Calculated properties

## gaseous VCl4, name: vanadium tetrachloride
binary-encounter-Bethe (BEB) theory on G0W0 levels//ωB97X-D3(BJ) results
remark: not checked against measurements
total electron impact ionisation cross-section at 70 eV: 16.6 Å²
total electron impact ionisation cross-section at 100 eV: 16.0 Å²
total electron impact ionisation cross-section at 200 eV: 12.6 Å²
total electron impact ionisation cross-section at 500 eV: 7.38 Å²
total electron impact ionisation cross-section at 1000 eV: 4.46 Å²

## gaseous OsI2, name: osmium diiodide
binary-encounter-Bethe (BEB) theory on G0W0 levels//ωB97X-D3(BJ) results
remark: not checked against measurements
total electron impact ionisation cross-section at 70 eV: 16.9 Å²
total electron impact ionisation cross-section at 100 eV: 15.6 Å²
total electron impact ionisation cross-section at 200 eV: 11.6 Å²
total electron impact ionisation cross-section at 500 eV: 6.49 Å²
total electron impact ionisation cross-section at 1000 eV: 3.86 Å²

## gaseous TiCp(OH)3, name: (cyclopentadienyl)trihydroxotitanium
binary-encounter-Bethe (BEB) theory on G0W0 levels//ωB97X-D3(BJ) results
remark: not checked against measurements
total electron impact ionisation cross-section at 70 eV: 21.7 Å²
total electron impact ionisation cross-section at 100 eV: 21.5 Å²
total electron impact ionisation cross-section at 200 eV: 17.6 Å²
total electron impact ionisation cross-section at 500 eV: 10.6 Å²
total electron impact ionisation cross-section at 1000 eV: 6.52 Å²

## gaseous V(tBu)Cl3, name: (tert-butyl)trichlorovanadium
binary-encounter-Bethe (BEB) theory on Hartree-Fock orbitals with an ωB97M-V threshold results
remark: not checked against measurements
total electron impact ionisation cross-section at 70 eV: 21.7 Å²
total electron impact ionisation cross-section at 100 eV: 21.2 Å²
total electron impact ionisation cross-section at 200 eV: 16.9 Å²
total electron impact ionisation cross-section at 500 eV: 9.98 Å²
total electron impact ionisation cross-section at 1000 eV: 6.06 Å²

## gaseous Zn(OH)(dmap), name: (1-dimethylamino-2-propoxo)(hydroxo)zinc
binary-encounter-Bethe (BEB) theory on G0W0 levels//ωB97X-D3(BJ) results
remark: not checked against measurements
total electron impact ionisation cross-section at 70 eV: 22.1 Å²
total electron impact ionisation cross-section at 100 eV: 22.3 Å²
total electron impact ionisation cross-section at 200 eV: 18.9 Å²
total electron impact ionisation cross-section at 500 eV: 11.9 Å²
total electron impact ionisation cross-section at 1000 eV: 7.44 Å²

## gaseous CrOF, name: fluorooxochromium
binary-encounter-Bethe (BEB) theory on G0W0 levels//ωB97X-D3(BJ) results
remark: not checked against measurements
total electron impact ionisation cross-section at 70 eV: 6.10 Å²
total electron impact ionisation cross-section at 100 eV: 6.40 Å²
total electron impact ionisation cross-section at 200 eV: 5.78 Å²
total electron impact ionisation cross-section at 500 eV: 3.80 Å²
total electron impact ionisation cross-section at 1000 eV: 2.42 Å²

## gaseous cod, name: 1,5-cyclooctadiene
binary-encounter-Bethe (BEB) theory on G0W0 levels//ωB97X-D3(BJ) results
remark: not checked against measurements
total electron impact ionisation cross-section at 70 eV: 21.3 Å²
total electron impact ionisation cross-section at 100 eV: 20.6 Å²
total electron impact ionisation cross-section at 200 eV: 16.1 Å²
total electron impact ionisation cross-section at 500 eV: 9.37 Å²
total electron impact ionisation cross-section at 1000 eV: 5.65 Å²

## gaseous Nb(NH2)5, name: pentaamidoniobium
binary-encounter-Bethe (BEB) theory on G0W0 levels//ωB97X-D3(BJ) results
remark: not checked against measurements
total electron impact ionisation cross-section at 70 eV: 21.1 Å²
total electron impact ionisation cross-section at 100 eV: 20.5 Å²
total electron impact ionisation cross-section at 200 eV: 16.3 Å²
total electron impact ionisation cross-section at 500 eV: 9.61 Å²
total electron impact ionisation cross-section at 1000 eV: 5.83 Å²